Simulation summary

Within HSE06, monoclinic Na2VS2F (C2/m) (shear strain of +1.12% between the [010] and [100] directions) (remark: doubtful) is found to have a computed Eg of 1.72 eV.

tetragonal TaCo3Al2 (P4/mmm) was studied in PBEsol, where its lowest zone-centre optic mode frequency (negative when imaginary) equals 115.3 1/cm.